Computed values

[DFT (PBEsol)] Ag2Al3 (P-3m1): electronic density of states near the Fermi level (within about 0.2 eV) = 0.344 states/eV per atom
[optB88-vdW] ditantalum hydride (C2/m, no. 12): electronic density of states near the Fermi level (within about 0.2 eV) = 0.535 states/eV per atom, Fermi velocity averaged over the Fermi surface = 5.333 10⁵ m/s
[r2SCAN meta-GGA] As₂NbTa (R-3m, no. 166): electronic density of states near the Fermi level (within about 0.2 eV) = 0.840 states/eV per atom, Fermi velocity averaged over the Fermi surface = 5.151 10⁵ m/s
[AM05] MnPSbTa (P3m1, no. 156), P = 2 GPa: electronic density of states near the Fermi level (within about 0.2 eV) = 0.424 states/eV per atom, Fermi velocity averaged over the Fermi surface = 3.005 10⁵ m/s, spin polarization around the Fermi energy = -27.62 %, maximum local spin moment = 1.887 μB
[DFT (PBEsol)] Cl₃PY₂ (P4/mmm, no. 123), under uniaxial strain of +1% in the [110] direction: electronic density of states near the Fermi level (within about 0.2 eV) = 0.259 states/eV per atom, strain-induced change in total energy = 0.677 meV/atom, axial stress under uniaxial loading (tensile positive) = 0.884 GPa
[DFT (PBEsol)] rock-salt TiN (Fm-3m): electronic density of states near the Fermi level (within about 0.2 eV) = 0.401 states/eV per atom, Fermi velocity averaged over the Fermi surface = 7.368 10⁵ m/s
[DFT (PBEsol)] ThPb (R-3m) (remark: doubtful): electronic density of states near the Fermi level (within about 0.2 eV) = 0.836 states/eV per atom
[WC] CoGeNiSi (Pmm2, no. 25): electronic density of states near the Fermi level (within about 0.2 eV) = 0.536 states/eV per atom, Fermi velocity averaged over the Fermi surface = 3.074 10⁵ m/s
[MS2] Ru₂Si₂Th (I4/mmm, no. 139): electronic density of states near the Fermi level (within about 0.2 eV) = 0.467 states/eV per atom
[DFT-LDA] PbCdS2 (P4/mmm), at 1.5 GPa: electronic density of states near the Fermi level (within about 0.2 eV) = 0.151 states/eV per atom, Fermi velocity averaged over the Fermi surface = 6.428 10⁵ m/s
[DFT (PBE)] TaW₇ (C2/m, no. 12), (001) biaxial strain, ε = -0.75%: electronic density of states near the Fermi level (within about 0.2 eV) = 0.386 states/eV per atom, strain-induced change in total energy = 2.985 meV/atom, average in-plane normal stress (+ tensile, − compressive) = -3.756 GPa
[DFT (PBEsol)] InOY₃ (Pm-3m, no. 221): electronic density of states near the Fermi level (within about 0.2 eV) = 0.550 states/eV per atom, Hill-averaged shear modulus GH = 52.98 GPa, VRH Young's modulus = 132.8 GPa, elastic constant C11 = 160.9 GPa, elastic constant C12 = 54.17 GPa, elastic constant C44 = 52.72 GPa